First-principles data

At the DFT-r2SCAN level, Sc2MnGaC [P4/mmm, #123] shows a nearest-neighbour Mn–C distance of 1.97 angstrom, a nearest-neighbour Sc–C distance of 2.24 angstrom and a nearest-neighbour Sc–Ga distance of 2.99 angstrom.

According to r2SCAN+rVV10, KTlTe [Pnma, #62] has a nearest-neighbour Tl–Te distance of 3.21 angstrom and a nearest-neighbour K–Te distance of 3.57 angstrom.

According to DFT-r2SCAN, BaCaSn2O6 [Pmc21] has a nearest-neighbour Sn–O distance of 2.03 angstrom, a nearest-neighbour Ca–O distance of 2.40 angstrom and a nearest-neighbour Ba–O distance of 2.60 angstrom.

At the DFT-r2SCAN level, Ba2Au3P [Pmm2, #25] shows a nearest-neighbour Au–P distance of 2.49 angstrom, a shortest Au–Au bond length of 2.79 angstrom, a nearest-neighbour Ba–Au distance of 3.33 angstrom and a nearest-neighbour Ba–P distance of 3.41 angstrom.

At the DFT-r2SCAN level, Ho2Co3Ge5 [C2/c, #15] shows a nearest-neighbour Co–Ge distance of 2.29 angstrom and a nearest-neighbour Ho–Ge distance of 2.86 angstrom.

According to DFT-r2SCAN, CeRhAs [Pnma, #62] has a nearest-neighbour Rh–As distance of 2.48 angstrom and a nearest-neighbour Ce–Rh distance of 2.74 angstrom.

According to DFT-r2SCAN, dichromium carbide [Pnma, #62] has a nearest-neighbour Cr–C distance of 1.95 angstrom.

At the r2SCAN+rVV10 level, CeAcS3 [Pnma, #62] shows a nearest-neighbour Ce–S distance of 2.87 angstrom and a nearest-neighbour Ac–S distance of 2.96 angstrom.

At the DFT-r2SCAN level, CsMg4Pb2 [R-3m, #166] shows a nearest-neighbour Mg–Pb distance of 2.98 angstrom and a nearest-neighbour Cs–Pb distance of 4.04 angstrom.

At the DFT-r2SCAN level, Fe6ZnGe [P-6m2] shows a shortest Fe–Fe bond length of 2.48 angstrom, a nearest-neighbour Fe–Ge distance of 2.58 angstrom and a nearest-neighbour Fe–Zn distance of 2.58 angstrom.

At the r2SCAN+rVV10 level, (CH3NH3)2KRuBr6 [P-3m1, #164] shows a nearest-neighbour N–H distance of 1.03 angstrom, a nearest-neighbour C–H distance of 1.09 angstrom, a nearest-neighbour Ru–Br distance of 2.53 angstrom and a nearest-neighbour K–Br distance of 3.16 angstrom.

At the r2SCAN+U level, Cs2Pu2F7 [Cmmm, #65] shows a nearest-neighbour Pu–F distance of 2.42 angstrom and a nearest-neighbour Cs–F distance of 2.87 angstrom.

According to DFT-r2SCAN, Ca3Cu2Ga9 [Immm, #71] has a nearest-neighbour Cu–Ga distance of 2.54 angstrom, a shortest Ga–Ga bond length of 2.56 angstrom and a nearest-neighbour Ca–Ga distance of 3.06 angstrom.

At the DFT-r2SCAN level, MnAg2Au [I4/mmm, #139] shows a shortest Ag–Ag bond length of 2.83 angstrom and a nearest-neighbour Mn–Au distance of 2.83 angstrom.

At the DFT-r2SCAN level, TaNb3Mn4 [P4/mmm, #123] shows a nearest-neighbour Nb–Mn distance of 2.64 angstrom and a nearest-neighbour Ta–Mn distance of 2.64 angstrom.

At the DFT-r2SCAN level, Zr12Al3Sb [Pmmm] shows a shortest Zr–Zr bond length of 2.72 angstrom, a nearest-neighbour Zr–Al distance of 3.08 angstrom and a nearest-neighbour Zr–Sb distance of 3.12 angstrom.

According to DFT-r2SCAN, Ca2MgRu2 [Immm, #71] has a shortest Ru–Ru bond length of 2.39 angstrom, a nearest-neighbour Mg–Ru distance of 2.67 angstrom and a nearest-neighbour Ca–Ru distance of 3.09 angstrom.

At the DFT-r2SCAN level, LaMg9Pd3 [C2/m] shows a nearest-neighbour Mg–Pd distance of 2.76 angstrom and a nearest-neighbour La–Mg distance of 3.36 angstrom.

According to DFT-r2SCAN, Cu4SnGe [Cmcm] has a shortest Cu–Cu bond length of 2.54 angstrom, a nearest-neighbour Cu–Ge distance of 2.56 angstrom and a nearest-neighbour Cu–Sn distance of 2.66 angstrom.

At the r2SCAN+rVV10 level, RbBaVSe4 [P21/m] shows a nearest-neighbour V–Se distance of 2.26 angstrom, a nearest-neighbour Ba–Se distance of 3.26 angstrom and a nearest-neighbour Rb–Se distance of 3.52 angstrom.

According to DFT-r2SCAN, AgNbF6 [P4_2/mcm, #132] has a nearest-neighbour Nb–F distance of 1.91 angstrom and a nearest-neighbour Ag–F distance of 2.39 angstrom.

According to DFT-r2SCAN, SrAg3Al2 [Cmcm, #63] has a nearest-neighbour Ag–Al distance of 2.62 angstrom and a nearest-neighbour Sr–Ag distance of 3.32 angstrom.

At the DFT-r2SCAN level, Sr2Zn4AlSn3 [P-4m2, #115] shows a nearest-neighbour Zn–Sn distance of 2.64 angstrom, a nearest-neighbour Zn–Al distance of 2.72 angstrom and a nearest-neighbour Sr–Sn distance of 3.44 angstrom.

According to DFT-r2SCAN, Y2Zn [I4/mmm, #139] has a nearest-neighbour Y–Zn distance of 3.08 angstrom.